First-principles data

| Crystal | Case | Method | Electron band mass [mₑ] |
|---|---|---|---|
| carbon dioxide phase I | at 1 GPa | DFT (LDA) | 1.73 |